Simulation summary

1. cubic La3MgO(110) surface (#221): r²SCAN+rVV10 surface energy per unit area 1.24 J m-2
2. monoclinic Sc3Hf2N4(31-2) surface (#12): r2SCAN surface energy per unit area 1.48 J m-2
3. triclinic Ba16AgHf3O24(10-1) surface (#2): r2SCAN surface energy per unit area 0.70 J m-2
4. Na2BiNbO6 (R3), (11-23) surface: r2SCAN surface energy per unit area 0.85 J m-2
5. kyanite (Al2SiO5) (P-1), (011) surface: r2SCAN surface energy per unit area 1.47 J m-2
6. triclinic K5La4HO8(11-1) surface (#2): r2SCAN surface energy per unit area 0.81 J m-2
7. orthorhombic BaSi2B2O8(110) surface (#62): r2SCAN surface energy per unit area 0.84 J m-2
8. AgInS2 (Pna21), (120) surface: r²SCAN+rVV10 surface energy per unit area 0.56 J m-2
9. orthorhombic W3BeB3(001) surface (#63): r2SCAN surface energy per unit area 2.87 J m-2
10. tetragonal ordered HfGa0.5Al0.5(112) surface (#109): r2SCAN surface energy per unit area 1.81 J m-2
11. tetragonal Na16Hg3Te8(213) surface (#139): r²SCAN+rVV10 surface energy per unit area 0.34 J m-2
12. tetragonal Mn3Co(221) surface (#123): r2SCAN surface energy per unit area 2.03 J m-2
13. monoclinic Cs2Cu2MgI3Br3(100) surface (#11): r²SCAN+rVV10 surface energy per unit area 0.21 J m-2
14. triclinic ThZr2O6(001) surface (#2): r2SCAN surface energy per unit area 0.81 J m-2
15. tetragonal ordered Mg0.8Hg0.2S(110) surface (#82): r2SCAN surface energy per unit area 0.75 J m-2
16. orthorhombic Mg2MnN2(010) surface (#73): r²SCAN+rVV10 surface energy per unit area 2.11 J m-2